DFT results

1. Ti4O5 (I4/m, #87): r²SCAN+rVV10 particle elongation (Gibbs–Wulff construction) 1, flatness of the crystal's equilibrium form 1.02, Wulff area fraction of the main facet family 60 %, mean surface energy of the equilibrium morphology 1.426 J/m^2, formation energy E_f of 5 nm NPs -2.887 eV/atom, sphericity of the Wulff shape 0.85
2. Ruddlesden-Popper Sr3Fe2O6 (I4/mmm): r²SCAN+rVV10 particle elongation (Gibbs–Wulff construction) 1, flatness of the crystal's equilibrium form 1.16, Wulff area fraction of the main facet family 34 %, mean surface energy of the equilibrium morphology 1.07 J/m^2, formation energy E_f of 5 nm NPs -2.459 eV/atom, sphericity of the Wulff shape 0.91
3. LaCr4Al8 (I4/mmm, #139): r²SCAN particle elongation (Gibbs–Wulff construction) 1.02, flatness of the crystal's equilibrium form 1, Wulff area fraction of the main facet family 30 %, mean surface energy of the equilibrium morphology 1.52 J/m^2, formation energy E_f of 5 nm NPs -0.094 eV/atom, sphericity of the Wulff shape 0.96
4. Chevrel-phase Mo3Te4: r²SCAN+rVV10 particle elongation (Gibbs–Wulff construction) 1, flatness of the crystal's equilibrium form 1.04, mean surface energy of the equilibrium morphology 0.471 J/m^2, formation energy E_f of 5 nm NPs -0.188 eV/atom
5. CaCuSn3 (Cmmm, #65): r²SCAN+rVV10 particle elongation (Gibbs–Wulff construction) 1.27, flatness of the crystal's equilibrium form 1.04, mean surface energy of the equilibrium morphology 0.787 J/m^2, formation energy E_f of 5 nm NPs -0.177 eV/atom, sphericity of the Wulff shape 0.94
6. Sn5Te7 (C2/m, #12): r²SCAN+rVV10 (remark: with most of the surface rearranged) particle elongation (Gibbs–Wulff construction) 1.28, flatness of the crystal's equilibrium form 1.24, Wulff area fraction of the main facet family 25 %, mean surface energy of the equilibrium morphology 0.324 J/m^2, formation energy E_f of 5 nm NPs -0.117 eV/atom, sphericity of the Wulff shape 0.92
7. Zr4SiC2 (Cmcm, #63): r²SCAN particle elongation (Gibbs–Wulff construction) 1.07, flatness of the crystal's equilibrium form 1.03, Wulff area fraction of the main facet family 49 %, mean surface energy of the equilibrium morphology 1.92 J/m^2, formation energy E_f of 5 nm NPs -0.631 eV/atom, sphericity of the Wulff shape 0.89
8. Ba2Cu4ThO8 (Cmmm, #65): r²SCAN particle elongation (Gibbs–Wulff construction) 1.06, flatness of the crystal's equilibrium form 1.36, Wulff area fraction of the main facet family 34 %, mean surface energy of the equilibrium morphology 0.814 J/m^2, formation energy E_f of 5 nm NPs -1.920 eV/atom, sphericity of the Wulff shape 0.91
9. Li6Mg (R-3, #148): r²SCAN+rVV10 particle elongation (Gibbs–Wulff construction) 1.07, flatness of the crystal's equilibrium form 1, Wulff area fraction of the main facet family 18 %, mean surface energy of the equilibrium morphology 0.60 J/m^2, formation energy E_f of 5 nm NPs 0.088 eV/atom, sphericity of the Wulff shape 0.97
10. ScHf2Sb (Cmcm, #63): r²SCAN+rVV10 particle elongation (Gibbs–Wulff construction) 1, flatness of the crystal's equilibrium form 1.43, Wulff area fraction of the main facet family 37 %, mean surface energy of the equilibrium morphology 1.527 J/m^2, formation energy E_f of 5 nm NPs -0.328 eV/atom, sphericity of the Wulff shape 0.91
11. ThFe5 (P6/mmm): r²SCAN particle elongation (Gibbs–Wulff construction) 1.14, flatness of the crystal's equilibrium form 1, Wulff area fraction of the main facet family 33 %, mean surface energy of the equilibrium morphology 1.977 J/m^2, formation energy E_f of 5 nm NPs 0.251 eV/atom, sphericity of the Wulff shape 0.97
12. V12MnGe3 (Pmmm, #47): r²SCAN particle elongation (Gibbs–Wulff construction) 1.03, flatness of the crystal's equilibrium form 1, mean surface energy of the equilibrium morphology 2.43 J/m^2, formation energy E_f of 5 nm NPs -0.063 eV/atom, sphericity of the Wulff shape 0.97
13. Mg2Cu3Zn (P63/mmc, #194): r²SCAN+rVV10 particle elongation (Gibbs–Wulff construction) 1, flatness of the crystal's equilibrium form 1.04, Wulff area fraction of the main facet family 23 %, mean surface energy of the equilibrium morphology 1.567 J/m^2, formation energy E_f of 5 nm NPs 0.011 eV/atom, sphericity of the Wulff shape 0.98
14. BaGaGe (P63/mmc, #194): r²SCAN+rVV10 particle elongation (Gibbs–Wulff construction) 1.06, flatness of the crystal's equilibrium form 1, Wulff area fraction of the main facet family 96 %, mean surface energy of the equilibrium morphology 0.66 J/m^2, formation energy E_f of 5 nm NPs -0.515 eV/atom, sphericity of the Wulff shape 0.90
15. BaSrLaBiO6 (P-1, #2): r²SCAN+rVV10 particle elongation (Gibbs–Wulff construction) 1.04, flatness of the crystal's equilibrium form 1.04, Wulff area fraction of the main facet family 15 %, mean surface energy of the equilibrium morphology 1.11 J/m^2, formation energy E_f of 5 nm NPs -2.508 eV/atom, sphericity of the Wulff shape 0.94
16. Sb4Te3 (R-3m): r²SCAN+D4 particle elongation (Gibbs–Wulff construction) 1, flatness of the crystal's equilibrium form 2.85, Wulff area fraction of the main facet family 57 %, mean surface energy of the equilibrium morphology 0.25 J/m^2, formation energy E_f of 5 nm NPs -0.006 eV/atom, sphericity of the Wulff shape 0.74
17. Sr2CaReO6 (P21/c): r²SCAN particle elongation (Gibbs–Wulff construction) 1.06, flatness of the crystal's equilibrium form 1.03, Wulff area fraction of the main facet family 21 %, mean surface energy of the equilibrium morphology 1.09 J/m^2, formation energy E_f of 5 nm NPs -2.639 eV/atom, sphericity of the Wulff shape 0.95
18. FeB-type ZrGe: r²SCAN particle elongation (Gibbs–Wulff construction) 1.13, flatness of the crystal's equilibrium form 1.01, Wulff area fraction of the main facet family 45 %, mean surface energy of the equilibrium morphology 1.365 J/m^2, formation energy E_f of 5 nm NPs -0.660 eV/atom, sphericity of the Wulff shape 0.90
19. Sr19In8N7 (Fm-3m): r²SCAN+rVV10 particle elongation (Gibbs–Wulff construction) 1, flatness of the crystal's equilibrium form 1, Wulff area fraction of the main facet family 47 %, mean surface energy of the equilibrium morphology 0.702 J/m^2, formation energy E_f of 5 nm NPs -0.544 eV/atom, sphericity of the Wulff shape 0.94
20. Au3F8 (P21/c): r²SCAN+rVV10 particle elongation (Gibbs–Wulff construction) 1.08, flatness of the crystal's equilibrium form 1.87, Wulff area fraction of the main facet family 39 %, mean surface energy of the equilibrium morphology 0.37 J/m^2, formation energy E_f of 5 nm NPs -1.092 eV/atom, sphericity of the Wulff shape 0.83
21. V5Cr (Cmmm, #65): r²SCAN particle elongation (Gibbs–Wulff construction) 1, flatness of the crystal's equilibrium form 1, mean surface energy of the equilibrium morphology 2.592 J/m^2, formation energy E_f of 5 nm NPs 0.279 eV/atom, sphericity of the Wulff shape 0.96
22. C40 NbSi2 (P6222, #180): r²SCAN particle elongation (Gibbs–Wulff construction) 1.09, flatness of the crystal's equilibrium form 1, mean surface energy of the equilibrium morphology 2.007 J/m^2, formation energy E_f of 5 nm NPs -0.302 eV/atom, sphericity of the Wulff shape 0.95
23. Y2Co3Ge5 (Ibam, #72): r²SCAN particle elongation (Gibbs–Wulff construction) 1.17, flatness of the crystal's equilibrium form 1.05, Wulff area fraction of the main facet family 29 %, mean surface energy of the equilibrium morphology 1.291 J/m^2, formation energy E_f of 5 nm NPs -0.365 eV/atom, sphericity of the Wulff shape 0.94
24. SmHf2Rh3 (P4/mmm, #123): r²SCAN particle elongation (Gibbs–Wulff construction) 1, flatness of the crystal's equilibrium form 1.186, Wulff area fraction of the main facet family 27 %, mean surface energy of the equilibrium morphology 1.50 J/m^2, formation energy E_f of 5 nm NPs -0.663 eV/atom, sphericity of the Wulff shape 0.93